Computed values

crystal, case, functional, remark, conduction band minimum relative to the vacuum above (at 0.53 of the way from Γ to K) [eV], share of the conduction band minimum on layer 1 from the bottom [%], share of the conduction band minimum on layer 2 from the bottom [%], share of the conduction band minimum on layer 3 from the bottom [%], share of the conduction band minimum on layer 4 from the bottom [%], share of the conduction band minimum on layer 5 from the bottom [%]
"multilayer WSe2 (layers: 5, stacking: AbA BaB AcA BaB AbA)", "sites lettered from the bottom, anions in capitals", HSE06 on r2SCAN+rVV10 geometries, not checked against measurements, -3.595, 12, 26, 24, 26, 12
5-layer stack of MoS2 in AbA BcB CbC BaB AcA stacking, "sites lettered from the bottom, anions in capitals", rev-vdW-DF2 with spin-orbit coupling, not checked against measurements, -4.711, 24, 39, 28, 8, 1
5-layer stack of WS2 in AbA BcB AbA BaB CbC stacking, "sites lettered from the bottom, anions in capitals", rev-vdW-DF2 with spin-orbit coupling, not checked against measurements, -4.291, 3, 7, 19, 39, 33